Calculated properties

LaLuO3 (010) surface (space group P2_1/m), 5.6 Å thick layer by MACE-MPA-0 (machine-learned potential) => surface energy 1.2 J/m2
TaNiAl2 (100) surface (space group I-4m2), 9.4 Å thick layer by DFT (LDA) => surface energy 2.1 J/m2